Computed values

GaRu₃W₂ (P4/mmm, no. 123)
functional: DFT (r2SCAN)
W 5d contribution to N(EF) in states per eV per W atom: 0.81
Ru 4d contribution to N(EF) in states per eV per Ru atom: 0.78
Ga 4s contribution to N(EF) in states per eV per Ga atom: 0.026
Ga 4p contribution to N(EF) in states per eV per Ga atom: 0.12

orthorhombic Ni₃Ta
functional: DFT (r2SCAN)
shear modulus of elasticity: 90.4 GPa
Young's modulus (Y): 241 GPa
Poisson's ratio ν: 0.34
D_calc: 12.4 g/cc
bulk modulus: 244 GPa
A^U: 0.46

MoCs₂Br₅Cl (Fmm2, no. 42)
functional: r²SCAN+U+rVV10 shifted to the HSE06 gap
n(0): 2.03
high-frequency dielectric constant: 4.14
optical constant n at 589 nm: 2.13
static electronic birefringence: 0.146
birefringence at 589 nm: 0.222
photon energy at which the direct absorption coefficient reaches 1 μm⁻¹: 1.67 eV

SbOF (P21/c)
functional: r²SCAN+rVV10
CBM effective mass: 0.84 m_e

Tl2Zn3RuF12 (R-3m)
functional: DFT (r2SCAN)
width of the fully spin-polarized energy window below the VBM: 0.71 eV
opposite-spin conduction band edge above the CBM: 1.82 eV

In₅PdLa (P4/mmm, no. 123)
functional: DFT (r2SCAN)
CIELAB lightness: 85
color coordinate a*: 1
CIE 1976 b* coordinate: 3
chroma (C*ab): 3

Cs3Al2As3 (P21/m)
functional: r²SCAN+rVV10 shifted to the HSE06 gap
calculated E_onset − Eg: 0.21 eV
photon energy at which the direct absorption coefficient reaches 10 μm⁻¹: 2.77 eV
optical absorption coefficient for vertical transitions at a wavelength of 589 nm: 1.5 per μm
ideal solar cell efficiency η (thickness L = 0.5 μm, direct absorption): 21.0 %

Ga₃RhZr₂ (Cm, no. 8)
functional: DFT (r2SCAN)
V/N: 17.3 Å^3/atom